Mg2GeSiN4 (Pc)
functional: revPBE+D3(BJ)
theoretical Eg^dir: 3.976 eV

tetragonal ordered Sn₀.₅Si₀.₅C (P4̄m2), -0.5% biaxial strain in the (100) plane
functional: WC
theoretical Eg^dir: 2.000 eV

trigonal GeO₄Ti (P3̄m1)
functional: DFT-r2SCAN
theoretical Eg^dir: 3.589 eV

cubic Al₄CdCuO₈ (F4̄3m), +2% biaxial strain in the (001) plane
functional: DFT-PBE
density of states within about 0.4 eV of the Fermi energy: 0.236 states/eV per atom
electron spin polarization in an energy window around EF: -75.43 %
highest spin moment of any atom: 0.596 μB
strain-induced change in total energy: 3.275 meV per atom
average in-plane stress (σxx + σyy)/2 (tensile > 0): 2.896 GPa